Cu2NiZn3 (P4/mmm, #123), (110) slab, 7.6 Å film | PET-OMat-S (machine-learned potential) | surface energy 1.3 J/m²
CoSn4 (I41/acd, #142), (110) slab, 6.5 Å film | HSE12 (remark: doubtful: it includes the strain energy of another functional's geometry) | surface energy 0.8 J/m²
Ti5WZn2 (I4/mmm, #139), (100) slab, 6.8 Å film | PET-MAD-S 1.6 (machine-learned potential) | surface energy 2.1 J/m²
Y6Al2N (Fm-3m), (111) surface, 5.5 Å film | DFT (r2SCAN) | surface energy 1.1 J/m²
IrNiSi (P4/nmm, #129), (100) slab, 12.2 Å film | DFT-LDA (remark: doubtful: it includes the strain energy of another functional's geometry) | surface energy 2.5 J/m²
Ir3Ni (I4/mmm, #139), (100) slab, 5.6 Å film | DFT (r2SCAN) | surface energy 3.0 J/m²
Mg4Ag5Zn (P4/mmm), (110) surface, 9.2 Å film | OFR2 (remark: doubtful: it includes the strain energy of another functional's geometry) | surface energy 1.0 J/m²
ZrGeO4 (zirconium germanate) (P21/c, #14), (010) slab, 7.0 Å film | r²SCAN+rVV10 (remark: doubtful: it includes the strain energy of another functional's geometry) | surface energy 1.5 J/m²
N5Nb2TiZr2 (I4mm, #107), (110) slab, 4.4 Å film | SevenNet-0 (machine-learned potential) | surface energy 1.1 J/m²
Co5NiAl6 (P2/m), (100) surface, 12.0 Å film | r²SCAN+rVV10 (remark: doubtful: it includes the strain energy of another functional's geometry) | surface energy 2.5 J/m²
IO5Sr2 (C2, #5), (001) slab, 5.6 Å film | BEEF-vdW (remark: doubtful: it includes the strain energy of another functional's geometry) | surface energy 0.5 J/m²
WCrB2 (I41md), (100) surface, 4.5 Å film | DFT (PBEsol) | surface energy 4.2 J/m²